Calculated properties

1. the gas-phase dissociative electron attachment e⁻ + GaMeCl → GaCl⁻ + CH3: PBE0-D3(BJ)//ωB97X-D3(BJ) (remark: not checked against measurements) reaction threshold energy from thermochemistry at 0 K 0.63 eV
2. the gas-phase dissociative electron attachment e⁻ + BH2(SiH3) → BH(SiH3)⁻ + H: ωB97M-V//ωB97X-D3(BJ) (remark: not checked against measurements) reaction threshold energy from thermochemistry at 0 K 3.32 eV
3. GaFBr + Br⁺ + 2e⁻ channel in the electron ionization of gas-phase GaFBr2: PBE0-D3(BJ)//ωB97X-D3(BJ) (remark: not checked against measurements) reaction threshold energy from thermochemistry at 0 K 15.23 eV
4. gas-phase ion-pair formation e⁻ + AlMe2(SiCl3) → AlMe2⁺ + SiCl3⁻ + e⁻: r²SCAN-D4//ωB97X-D3(BJ) (remark: not checked against measurements) reaction threshold energy from thermochemistry at 0 K 6.50 eV
5. NiBr + Br⁺ + 2e⁻ channel in the electron ionization of gas-phase NiBr2: CCSD(T)//ωB97X-D3(BJ) (remark: not checked against measurements) reaction threshold energy from thermochemistry at 0 K 14.86 eV
6. the gas-phase dissociative ionization e⁻ + AlHI → AlI⁺ + H + 2 e⁻: ωB97M-V//ωB97X-D3(BJ) (remark: not checked against measurements) reaction threshold energy from thermochemistry at 0 K 10.19 eV
7. gas-phase dissociative electron attachment e⁻ + Sc(MeCp)2 → Sc(MeCp) + MeCp⁻: r²SCAN-D4//ωB97X-D3(BJ) (remark: not checked against measurements) reaction threshold energy from thermochemistry at 0 K 2.73 eV
8. gas-phase dissociative ionization e⁻ + SnCl3(OtBu) → SnCl3 + OtBu⁺ (rearranged) + 2 e⁻: ωB97M-V//ωB97X-D3(BJ) (remark: not checked against measurements) reaction threshold energy from thermochemistry at 0 K 9.02 eV